Simulation summary

At the HISS level, an O vacancy with added H and F near the interface of amorphous Al2O3 on amorphous InGaZn4O7 (0.2 Å into the amorphous Al2O3 from interface 1) (remark: one site in one model; a nearby site is lower; a lower state of another sort isn't counted; a lower structure may be missing; not checked against measurements) shows a binding energy (positive if bound) relative to a free H atom and a free F atom (charge +2 before and after) of 8.10 eV, a binding energy (positive if bound) relative to a free H atom and a free F atom (Fermi level at the VBM of amorphous InGaZn4O7) of 8.10 eV and a binding energy (positive if bound) relative to a free H atom and a free F atom (Fermi level at mid-gap of amorphous InGaZn4O7) of 8.10 eV.